## calcite-type CdCO3
PET-OMAD-S (machine-learned potential) results
elastic constant C44: 35.91 GPa
Poisson's ratio (Hill average): 0.341
longitudinal speed of sound in a polycrystal: 5.431 km/s
transverse speed of sound in a polycrystal: 2.667 km/s
elastic Debye temperature: 395.8 K

## L12 NbRh3
revPBE results
elastic constant C44: 175.5 GPa
Poisson's ratio (Hill average): 0.258
longitudinal speed of sound in a polycrystal: 6.266 km/s
transverse speed of sound in a polycrystal: 3.577 km/s
elastic Debye temperature: 480.3 K

## Cl1 Rb1 (No. 166)
DFT-PBEsol results
elastic constant C44: 15.03 GPa
highest zone-centre vibration of the computed cell: 125.1 cm⁻¹
Poisson's ratio (Hill average): 0.259
longitudinal speed of sound in a polycrystal: 3.241 km/s
transverse speed of sound in a polycrystal: 1.849 km/s
elastic Debye temperature: 198.3 K
lab value: Cl1 Rb1 (B1, Fm-3m): transverse speed of sound = 1.62 km/s (polycrystal); Cl1 Rb1 (Fm-3m): Poisson's ratio = 0.3 (polycrystal, 298 K); Cl1 Rb1 (NaCl structure, Fm-3m): Debye temperature = 168.8 K (0 K, from elastic constants, low-temperature limit); Cl1 Rb1 (rock salt, Fm-3m): longitudinal speed of sound = 3.07 km/s (300 K, Hill average of single-crystal elastic constants, ultrasonic pulse)

## fcc Au
DFT-r2SCAN results
elastic constant C44: 25.95 GPa
Drude plasma energy (mean over directions): 9.141 eV
resistivity times mean free path, ρλ (mean over directions): 8.510 10⁻¹⁶ Ω m²
Poisson's ratio (Hill average): 0.443
longitudinal speed of sound in a polycrystal: 3.096 km/s
transverse speed of sound in a polycrystal: 0.988 km/s
lab value: C44 = 42 GPa (cubic, single crystal, 296.5 K), plasma energy = 8.6 eV (Drude fit to optical data), Poisson's ratio = 0.42 (hard drawn), longitudinal speed of sound = 3240 m/s (293 K, hard-drawn), transverse speed of sound = 1200 m/s (293 K, hard drawn)